DFT results

ZnSnO3 (C2/m)
functional: SevenNet-0+D3(BJ) (machine-learned potential)
bulk modulus B0: 108 GPa

Ag2AlInCl8 (P-1, #2)
functional: PBE+D3(BJ)
bulk modulus B0: 20 GPa

Ca4SeS3O12 (Pm, #6)
functional: MACE-MPA-0 (machine-learned potential)
bulk modulus B0: 62 GPa

In2GaSb3 (Imm2, #44)
functional: PET-OMAD-S (machine-learned potential)
bulk modulus B0: 45 GPa